Gd₅Ni₃ (space group P1̄) was studied in DFT (r2SCAN), where its theoretical bandgap energy equals 0.00 eV.

Li₂WO₄ (space group I4̄2d) was studied in PBE0, where its theoretical bandgap energy equals 7.40 eV. As measured, Li2WO4 (R-3) has an optical gap of 3.5 eV (indirect-transition Tauc fit, Kubelka-Munk Tauc plot).